Formula; Functional; Remark; Result
interface between RuAl(110) and W2C(111); r2SCAN+rVV10; -; "work of separation 3.67 J m⁻²; adhesion work (no more than twice the surface energy of the metal) 3.67 J m⁻²; angle of contact 68.9 °; equilibrium interfacial distance d0 1.79 Å"
Pm-3m LaPb3(110) on P4/mmm TiAl(101); r2SCAN+rVV10; -; "work of separation 1.79 J m⁻²; minimum interfacial distance 2.76 Å; contact potential -1.12 eV"
R-3m Sb2Te3(0001) on R-3m RbErO2(10-14); r2SCAN+rVV10; -; "work of separation 0.328 J m⁻²; minimum interfacial distance 3.32 Å; interface dipole 0.898 eV"
Sr0.5Ca0.5ZrO3/KNbO3 on KNbO3(001); a dielectric-dependent hybrid + spin-orbit coupling; -; "valence-band edge of Sr0.5Ca0.5ZrO3 above that of KNbO3 -0.525 eV; computed energy gap of Sr0.5Ca0.5ZrO3 5.98 eV; computed energy gap of KNbO3 2.89 eV"
cubic NiAl(110)/rhombohedral NaHF2(01-12) interface; r2SCAN+rVV10 with HSE06 band edges; this method failed a lab check: a barrier's change between two metals on one substrate; "electron injection barrier 3.10 eV; hole injection barrier 6.31 eV"
cubic CuAu3(111)/monoclinic SnNb2O6(100) interface; r2SCAN+rVV10 with HSE06 band edges; this method failed a lab check: a barrier's change between two metals on one substrate; "electron injection barrier 0.939 eV; hole injection barrier 1.54 eV"
film of tetragonal CuInSe2(110) on orthorhombic Si2CN4(100); r2SCAN+rVV10 with HSE06 band edges; -; "valence-band edge of CuInSe2 above that of Si2CN4 1.42 eV; conduction-band edge of CuInSe2 above that of Si2CN4 -3.61 eV"
Fm-3m Pt(111) on Pnma Ca2Sn(100); r2SCAN+rVV10; this method failed a lab check: work of separation; work of separation 2.53 J m⁻²
cubic GaN(100)/orthorhombic BiF3(010) interface; r2SCAN+rVV10; -; "work of separation 2.83 J m⁻²; minimum interfacial distance 1.87 Å; interface dipole 1.17 eV"
Fm-3m Cu(110) on P21/m ZrS3(001); r2SCAN+rVV10; this method failed a lab check: work of separation; work of separation 1.57 J m⁻²
tetragonal TiH2(101)/orthorhombic ScAlN2(010) [wurtzite (10-10)] interface; r2SCAN+rVV10; -; "minimum interfacial distance 1.99 Å; interface dipole 2.21 eV"
InxGa1−xP (x = 0.875)/InP heterostructure grown on In0.875Ga0.125P(001); HSE06 + spin-orbit coupling; -; "conduction-band edge of InP above that of In0.875Ga0.125P -0.0132 eV; valence-band edge of In0.875Ga0.125P above that of InP -0.0327 eV; computed energy gap of In0.875Ga0.125P 1.45 eV; computed energy gap of InP 1.40 eV"
cubic HfN(100)/tetragonal Mo2B(101) interface; r2SCAN+rVV10; -; "work of separation 3.41 J m⁻²; minimum interfacial distance 2.17 Å; contact potential -1.88 eV"
CdBr2 on WTeS; r2SCAN+rVV10 with HSE06 band edges; this method failed a lab check: barrier for holes; valence-band edge of WTeS above that of CdBr2 1.86 eV
W(110)/SnS2 monolayer junction; r2SCAN+rVV10 with HSE06 band edges; "the sheet didn't stay whole; this method failed a lab check: a barrier's change between two contacts, against spectra"; "electron injection barrier 0.878 eV; hole injection barrier 1.59 eV"
hexagonal BaAg5(0001)/tetragonal VNi3(112) interface; r2SCAN+rVV10; -; "work of separation 2.66 J m⁻²; minimum interfacial distance 2.45 Å; contact potential -0.942 eV"